First-principles data

Q: What does r2SCAN meta-GGA give for HfO2: monoclinic HfO2 with 1 O and 4 H added, in charge state +2, structure f694bc?
A: The energy relative to the initial configuration is -0.77 eV.

Q: What does PBEsol give for CdTe: CdTe with 1 As and 3 Se added, and 3 Te removed, in charge state +1, structure 2040f6?
A: The energy relative to the initial configuration is 0.17 eV.

Q: What does PBEsol give for SiC: 4H-SiC with 2 Cl and 1 H added, in charge state +2, structure 98c7db?
A: The energy relative to the initial configuration is -1.09 eV.

Task: estimate the PBEsol result for Si: silicon with 3 N added, in charge state −1, structure 982942.
Answer: energy relative to the initial configuration -0.45 eV

Task: estimate the PBEsol result for ZrO2: monoclinic ZrO2 with 1 H added, in charge state +1, structure fd11f9.
Answer: energy relative to the initial configuration -0.54 eV

Q: What does PBEsol give for Al2O3: α-Al2O3 with 1 C, 1 Mg and 2 H added, and 2 Al removed, in charge state +2, structure 9a78b4?
A: The energy relative to the initial configuration is -0.10 eV.

Task: estimate the r2SCAN meta-GGA result for SiO2: α-quartz with 2 C and 1 N added, and 2 O removed, in charge state +1, structure cce59e.
Answer: energy relative to the initial configuration -6.29 eV

Task: estimate the PBEsol result for InAs: the InAs(110) surface with 1 O and 1 Si added, structure 7bc89f.
Answer: energy relative to the initial configuration -0.72 eV

Q: What does PBEsol give for In2O3: In2O3 with 2 F and 1 H added, in charge state −1, structure 496e74?
A: The energy relative to the initial configuration is -0.06 eV.